According to MACE-MPA-0 (machine-learned potential), α-tungsten(VI) oxide [P4/nmm] (under 8 GPa pressure) has a relative enthalpy ΔH vs. the P4/ncc polymorph of 21.36 meV atom⁻¹.